compound	system	theory	remark	average magnitude of the ⁶⁷Zn quadrupole coupling constant C_Q over all Zn atoms [MHz]	⟨abs(C_Q)⟩ of ⁶⁷Zn over the 23 sites with 4 Zn–O bonds each [MHz]
low-density amorphous structure of InGaZnO₄ at 5.24 grams per cubic centimetre	24 Zn atoms, quenched sample no. 7, free of defects	r2SCAN with semicore states	such values missed their lab check; a learned potential made the glass	24.1	24.6